Simulation summary

otherwise H-terminated Si(110), reaction I* + H* → HI(g) (recombinative desorption) at two bonded surface atoms (Si-I and Si-H), 1.25 nm² supercell
functional: RPBE//r²SCAN+rVV10
remark: r2SCAN+rVV10 missed its lab check on barriers; other bonds change too
reverse barrier (from the adsorbed products): 0.26 eV
overall barrier (largest rise from any state to a later one, desorption included): 2.60 eV